Calculated properties

According to r2SCAN meta-GGA, Rb2TiF6 (P63mc) has a heat of formation of -3.5 eV atom⁻¹.
According to r2SCAN+rVV10, KH4ClF4 (P2) has a heat of formation of -1.8 eV atom⁻¹.
At the r2SCAN meta-GGA level, NaReN2 (P-6m2) shows a heat of formation of -0.5 eV atom⁻¹.
At the r2SCAN+rVV10 level, ZnSb2 (P43212) shows a heat of formation of 0.0 eV atom⁻¹.
At the r2SCAN meta-GGA level, CuReN2 (P63/mmc) shows a heat of formation of -0.2 eV atom⁻¹.
According to r2SCAN+rVV10, CdSnTeO6 (P312) has a heat of formation of -1.5 eV atom⁻¹.
According to r2SCAN meta-GGA, Li3GaAl2O6 (P43212) has a heat of formation of -2.7 eV atom⁻¹.
According to r2SCAN+rVV10, BaNiS2 (P4/nmm) has a heat of formation of -1.5 eV atom⁻¹.
At the r2SCAN meta-GGA level, PdTl2 (Fm-3m) shows a heat of formation of -0.1 eV atom⁻¹.
At the r2SCAN meta-GGA level, SrMgHF3 (Cmc21) shows a heat of formation of -3.1 eV atom⁻¹.
At the r2SCAN meta-GGA level, LiRh2B2 (I41/amd) shows a heat of formation of -0.3 eV atom⁻¹.
At the r2SCAN meta-GGA level, Li3Ga4 (R3m) shows a heat of formation of -0.3 eV atom⁻¹.
According to r2SCAN+rVV10, BiO(IO3) (Pca21) has a heat of formation of -0.9 eV atom⁻¹.
At the r2SCAN+rVV10 level, Ce3TiBi5 (P63/mcm) shows a heat of formation of -0.9 eV atom⁻¹.
At the r2SCAN+rVV10 level, CsKSe3 (Cmc21) shows a heat of formation of -1.0 eV atom⁻¹.
According to r2SCAN meta-GGA, BaIrIn5 (P4/mmm) has a heat of formation of -0.4 eV atom⁻¹.
At the r2SCAN meta-GGA level, TiO2 (P21/c) shows a heat of formation of -3.3 eV atom⁻¹. Experiment gives TiO2 (phase not stated) a formation enthalpy of -944.7 kJ/mol, or -3.264 eV/atom (298 K).
At the r2SCAN meta-GGA level, ordered ZnSn0.5Si0.5Sb2 (I-4) shows a heat of formation of -0.1 eV atom⁻¹.
At the r2SCAN meta-GGA level, Ba2Tl3Ga (Cm) shows a heat of formation of -0.5 eV atom⁻¹.
At the r2SCAN meta-GGA level, ThSiTe (I4/mmm) shows a heat of formation of -1.0 eV atom⁻¹.
According to r2SCAN+rVV10, SrRuP (P4/nmm) has a heat of formation of -0.9 eV atom⁻¹.
At the r2SCAN meta-GGA level, LuNbN2 (P63/mmc) shows a heat of formation of -1.7 eV atom⁻¹.
According to r2SCAN+rVV10, Be2AlF7 (P21) has a heat of formation of -3.7 eV atom⁻¹.
At the DFT (PBEsol) level, KBa2Cu3P3 (P-6m2) shows a heat of formation of -0.6 eV atom⁻¹.